PBEsol with the coupling to phonons gives Nb$_3$Be$_2$B$_2$ (space group Immm) a linear specific heat coefficient of 7.26 mJ/(mol K²).

HSE06 hybrid DFT predicts that Cs$_2$RbYCl$_6$ (space group Fm$\bar{3}$m) has a calculated electronic band gap of 6.42 eV.

r2SCAN meta-GGA predicts that BaAuH (space group Cmcm) has a ΔH$_f$ of -0.68 eV per atom.

r2SCAN+rVV10 gives ThSnO$_3$ (space group P4/nmm) a ΔH$_f$ of -3.08 eV per atom.

GGA-PBEsol gives Ca$_2$Sn$_5$Sb (space group P4/mmm) a ρ$_{calc}$ of 6.38 g/cm³ and an electronic density of states at the Fermi level N(E$_F$) of 0.49 per eV per atom.

GGA-PBEsol predicts that RaIn$_2$Ga$_2$ (space group I4/mmm) has a ρ$_{calc}$ of 7.55 g/cm³ and an electronic density of states at the Fermi level N(E$_F$) of 0.21 per eV per atom.

r2SCAN meta-GGA predicts that CaTc$_4$P$_2$ (space group Cmmm) has a volume per atom of 15.8 Å^3/atom.

time-dependent LDA gives zinc-blende MgS a main peak position of the TDDFT energy-loss function of 16.0 eV.